Computed values

Within r²SCAN, rhombohedral Y2Mn5Co12 (space group R-3m) is found to have a density of 7.52 g cm⁻³, an energy relative to competing phases of 112 meV per atom, an E_coh of 4.30 eV/atom and a DOS at the Fermi level of 0.41 per eV per atom.
Within r²SCAN, monoclinic Ni5O4(AsO4)2 (space group C2/m) is found to have a modulus of rigidity of 63 GPa and a modulus of elasticity of 161 GPa.
monoclinic Ni5Ge3 (space group C2/c) (wavelength: 250, thickness: 10) was studied in GGA-PBEsol, where its b* value equals 10, its C* value in CIELAB colour space equals 10, its solar absorptance of a flat surface equals 42 %, its visible light transmittance of a film 10 nm thick equals 35 %, its hyperbolic bandwidth equals 0.00 eV and its polarised reflectance contrast ΔR at 250 nm equals 1 points.
monoclinic Sr2Cu2ZrSe5 (space group C2/m) was studied in HSE, where its magnetization M equals 0.00 μB per atom.
orthorhombic Li2Ba3Pb5 (space group Immm) was studied in r²SCAN, where its formation energy per atom equals -0.55 eV/atom.
Within r²SCAN, Sr2F5 (space group Ibam) is found to have a mean atomic volume of 14.0 Å³/atom.
rhombohedral Y4Mg3Sn (space group R-3m) was studied in the Boltzmann equation for a metal (on r2SCAN's electron-phonon coupling, with PBEsol's spin-orbit correction), where its electron MFP at 300 K (r²SCAN, incl. SOC correction if any) equals 6.3 nm, its resistivity due to phonon scattering at 300 K, calculated with the r2SCAN functional and any correction for spin-orbit interaction equals 35.75 micro-ohm cm, its ρ(300 K) for 8 nm × 8 nm wire (r2SCAN, SOC-corrected where applicable) equals 57.2 micro-ohm cm, its electron transport relaxation time τtr at 300 K (Drude model, r2SCAN, incl. any SOC correction) equals 15.8 fs, its resistivity anisotropy ρ_max/ρ_min (r2SCAN, with any spin-orbit correction) equals 1.06 and its electrical resistivity due to phonon scattering at 300 K in the direction of highest conductivity (r²SCAN plus any spin-orbit coupling correction) equals 35.04 micro-ohm cm.
Within r²SCAN, SrAl12O19 (space group P63mc) is found to have a modulus of rigidity of 126 GPa and a modulus of elasticity of 314 GPa.
Within r²SCAN, the (21-31) surface of Ca3IrO6 (space group R-3) (remark: may be polar) is found to have a specific surface energy of 1.22 J/m^2.
Within r²SCAN, Hf2CS MAX phase (space group P63/mmc) is found to have a λ⟨ω²⟩ (r2SCAN) of 224 meV² and a logarithmic moment ω_log of the Eliashberg spectral function at the r2SCAN level of 25.1 meV.
hexagonal Cs3VF8 (space group P6_3mc) was studied in r2SCAN+U, where its formation energy per atom equals -2.93 eV/atom.
monoclinic Ca5ZnO6 (space group C2/m) was studied in r2SCANh, where its mean atomic volume equals 13.0 Å³/atom.